NbHf3S8 (P-3m1), Br atom occupying a S lattice site (Br_S) (site 3 of 4), on 1 of 24 sublattice sites by PET-OMat-S (machine-learned potential) (remark: doubtful: it includes the strain energy of another functional's geometry) => energy of substitution 0.1 eV
CdZn3S3Te (P3m1), Al substituting for Cd (next to 1 S and 3 Te), 1 in 6 by DFT (PBEsol) => energy of substitution 0.2 eV
trirutile VTa2O6, Sn atom occupying a vanadium lattice site (Sn_V), on 1 of 4 sublattice sites by MS1 (remark: not the ground state; doubtful: it includes the strain energy of another functional's geometry) => energy of substitution 4.0 eV
ordered SrMg0.25Zn0.75 (Pmm2), Hf atom occupying a Sr lattice site (Hf_Sr) (next to 2 Mg and 5 Zn), on 1 of 16 sublattice sites by vdW-DF3-opt2 (remark: doubtful: it includes the strain energy of another functional's geometry) => energy of substitution 1.5 eV
Bi3SbSe3Te3 (Cm), Pb atom occupying a Bi lattice site (Pb_Bi) (site 2 of 3), on 1 of 9 sublattice sites by PET-OMat-S+D3(BJ) (machine-learned potential) => energy of substitution -0.1 eV
Pt3B2 (R-3c), Ga atom occupying a B lattice site (Ga_B), on 1 of 16 sublattice sites by PET-OMAD-S (machine-learned potential) => energy of substitution 0.2 eV
Mo3WSSe7 (P3m1), Bi atom occupying a Mo lattice site (Bi_Mo) (site 1 of 3), on 1 of 12 sublattice sites by rVV10 => energy of substitution 5.2 eV
hexagonal BiPO4 (P3121), As atom occupying a P lattice site (As_P), on 1 of 6 sublattice sites by SevenNet-l3i5 (machine-learned potential) => energy of substitution 4.0 eV
PdMnTe2 (R3m), Bi atom occupying a Te lattice site (Bi_Te) (next to 3 Mn and 1 Pd), on 1 of 14 sublattice sites by DFT-LDA (remark: doubtful: it includes the strain energy of another functional's geometry) => energy of substitution 0.9 eV
Hf3Si2 (P4/mbm), Mo atom occupying a Si lattice site (Mo_Si), on 1 of 12 sublattice sites by AM05 (remark: doubtful: it includes the strain energy of another functional's geometry) => energy of substitution 3.6 eV
Mg2PdO4 (Cmmm), Ir substituting for Pd, 1 in 4 by HSE06 hybrid DFT (remark: doubtful) => energy of substitution -0.5 eV
K2Na2SSe (P4mm), As substituting for S, 1 in 4 by r2SCAN meta-GGA => energy of substitution 3.1 eV
CoCr2 (I4/mmm), Al atom occupying a Co lattice site (Al_Co), on 1 of 9 sublattice sites by HSE06 hybrid DFT => energy of substitution -1.1 eV
ZnPd8Mg2 (P4/mmm), Cd atom occupying a Pd lattice site (Cd_Pd) (site 1 of 3), on 1 of 32 sublattice sites by PET-OMAD-S (machine-learned potential) => energy of substitution -0.6 eV
rhombohedral TiBaO3, Pb atom occupying a Ti lattice site (Pb_Ti), on 1 of 7 sublattice sites by MACE-MPA-0 (machine-learned potential) => energy of substitution 7.4 eV
ZnTa3C2 (P63/mmc), B atom occupying a C lattice site (B_C), on 1 of 16 sublattice sites by r2SCAN meta-GGA => energy of substitution 0.1 eV
BiSnTi4N2 (P-6m2), Fe atom occupying a Bi lattice site (Fe_Bi), on 1 of 4 sublattice sites by DFT (PBEsol) (remark: doubtful) => energy of substitution 0.2 eV
AuCaP (P63/mmc), Si atom occupying a P lattice site (Si_P), on 1 of 8 sublattice sites by HSE06 hybrid DFT (remark: doubtful: it includes the strain energy of another functional's geometry) => energy of substitution 0.6 eV
La2CuGa4Al3 (C222), Sn substituting for Ga (site 2 of 3), 1 in 12 by r2SCAN meta-GGA => energy of substitution 0.9 eV
Sn2Ge3Si7 (Cm), Ga substituting for Ge (next to 2 Ge and 2 Si), 1 in 9 by optB86b-vdW (remark: doubtful: it includes the strain energy of another functional's geometry) => energy of substitution 0.1 eV
SnSr2O4 (Cmce), Na atom occupying a Sr lattice site (Na_Sr), on 1 of 8 sublattice sites by vdW-DF (remark: doubtful: it includes the strain energy of another functional's geometry) => energy of substitution 4.5 eV
Al3Sc4N7 (Cm), S atom occupying a N lattice site (S_N) (site 4 of 7), on 1 of 21 sublattice sites by vdW-DF-cx (remark: doubtful: it includes the strain energy of another functional's geometry) => energy of substitution 2.3 eV
Ga2In5Te5Se2 (Cm), Al atom occupying an In lattice site (Al_In) (site 4 of 5), on 1 of 15 sublattice sites by DFT (PBEsol) => energy of substitution 0.0 eV
Pt2SSe2Te (Cm), N atom occupying a S lattice site (N_S) (site 1 of 2), on 1 of 6 sublattice sites by HSE06+D3(BJ) (remark: doubtful: it includes the strain energy of another functional's geometry) => energy of substitution 4.3 eV
ordered Cd0.6Hg0.4Se (Cm), In atom occupying a Cd lattice site (In_Cd) (site 2 of 2), on 1 of 9 sublattice sites by r2SCAN+SOC (remark: doubtful: it includes the strain energy of another functional's geometry) => energy of substitution 0.5 eV
Rb2Sb2SSe3 (P1), I atom occupying a Se lattice site (I_Se) (site 1 of 3), on 1 of 12 sublattice sites by r2SCAN+rVV10 (remark: doubtful: it includes the strain energy of another functional's geometry) => energy of substitution 0.0 eV
Ga2Ca2O5 (Ima2), Cu atom occupying a Ga lattice site (Cu_Ga) (6-fold site), on 1 of 8 sublattice sites by PET-OMat-S (machine-learned potential) => energy of substitution 3.6 eV
Ni2AuIn2 (P3m1), Cd substituting for Au (6-fold site), 1 in 6 by r2SCAN+SOC => energy of substitution -0.1 eV
VPt3 (Pm-3m), Mn substituting for V, 1 in 8 by MACE-MPA-0 (machine-learned potential) => energy of substitution 0.0 eV
kotulskite (PdTe), Ir atom occupying a Pd lattice site (Ir_Pd), on 1 of 16 sublattice sites by r2SCAN meta-GGA => energy of substitution 0.7 eV
Sn3TiS4Se4 (Pm), Bi atom occupying a Sn lattice site (Bi_Sn) (site 3 of 3), on 1 of 6 sublattice sites by DFT-LDA (remark: doubtful: it includes the strain energy of another functional's geometry) => energy of substitution 1.2 eV
Ni2CaBaSi2 (P4mm), Lu atom occupying a Ba lattice site (Lu_Ba), on 1 of 4 sublattice sites by r2SCAN+SOC => energy of substitution -0.2 eV